Calculated properties

crystal	space group	case	method	remark	result	measured
SiSeS	P21/c	-	r²SCAN	-	density 2.87 g/cc; decomposition energy ΔE_d (compound minus competing phases) 8 meV atom⁻¹; cohesive energy of the solid 4.02 eV per atom	SiSeS (phase not stated): density 2.63 g/cm³ (orthorhombic, shock-synthesised)
Er₂OS₂	P2₁/c	-	HSE	4f levels left out	calculated E_gap 3.64 eV	-
chalcopyrite cadmium tin diphosphide	-	carriers: electrons	PBEsol, with HSE06's band energies	-	relative contribution of acoustic phonons to the resistivity for conduction electrons, to the nearest 5 per cent 0.00 %; conduction-band density-of-states mass from the HSE06 band structure 0.09 m₀	-
iron(II) pyrophosphate	P2₁/c	-	the RPA on the spins' coupling (on r2SCAN+U's orbitals)	too small to rank the orders	RPA energy difference ΔE = E(AFM) − E(FM) -2 meV per magnetic atom	-
Ti₂MoCd	P4/mmm	-	r²SCAN	-	bulk modulus B_0 127 GPa	-
wollastonite-type calcium metagermanate	-	-	G0W0 with the Bethe-Salpeter equation (from r2SCAN)	-	energy of the lowest-lying direct excitonic state at the G₀W₀+BSE level 5.90 eV; calculated E_b of the optical-gap exciton 0.84 eV	-
(0001) Sr₃IrN₃ surface	P6₃/m	-	r²SCAN	-	surface energy per unit area 0.63 J m-2	-
(010) lithium hexahydroxostannate surface	P2₁/c	-	r²SCAN	-	surface energy per unit area 0.40 J m-2	-